baddeleyite-type hafnium dioxide, Sr_Hf–V_O pair, charge -1, spin 1/2, on the O site with 3 Hf at a mean 2.08 Å, about C1 symmetry, nucleus: O with 3 Hf at 2.05 to 2.16 Å, 3.72 Å from the atom with the most spin by HSE06 => smallest-magnitude principal value of the ¹⁷O hyperfine tensor -8.07 MHz, principal component of A(¹⁷O) with the second-largest magnitude -8.46 MHz, ¹⁷O HFC principal value Aii (greatest in magnitude) -13.0 MHz, core-polarisation term of the isotropic ¹⁷O HFCC 0.79 MHz
sapphire (aluminium oxide), Zn_Al–V_O pair, charge +2, spin 1/2, about C1 symmetry, nucleus: O with 3 Al at 1.87 to 2.02 Å and 1 Zn at 2.00 Å, with the most spin by HSE06 => smallest-magnitude principal value of the ¹⁷O hyperfine tensor 5.31 MHz, principal component of A(¹⁷O) with the second-largest magnitude 5.58 MHz, ¹⁷O HFC principal value Aii (greatest in magnitude) -97.6 MHz, core-polarisation term of the isotropic ¹⁷O HFCC 28.8 MHz
monoclinic zirconium oxide (P21/c), Hf_Zr–Y_Zr pair, charge +1, spin 1, about C1 symmetry, nucleus: O with 2 Zr at 2.12 to 2.14 Å, 1 O at 2.26 Å and 1 Y at 2.26 Å, 2.65 Å from the atom with the most spin by HSE06 => smallest-magnitude principal value of the ¹⁷O hyperfine tensor 4.56 MHz, principal component of A(¹⁷O) with the second-largest magnitude 5.65 MHz, ¹⁷O HFC principal value Aii (greatest in magnitude) -109 MHz, core-polarisation term of the isotropic ¹⁷O HFCC 32.6 MHz